Computed values

At the rev-vdW-DF2 level, MgCp2 adsorbed on bare W(110) (coverage 0.88 per nm², intact) (remark: the same calculation in r2SCAN+rVV10 missed its lab check; partly dissociated, with a bond stretched by over 18%) shows an adsorption energy (negative if bound) of -2.64 eV.